## N2 as a molecular interstitial in a low-density model of amorphous InGaZnO4 at 5.53 g/cm³, 0 charge state, N2 molecule, neither N coordinated to a metal cation
r²SCAN results
remark: a learned potential made the glass
N–N bond length: 1.096 angstrom
highest harmonic vibrational frequency of the defect atoms (host fixed): 2365 1/cm
mean Bader charge on those nitrogen atoms: -0.04 e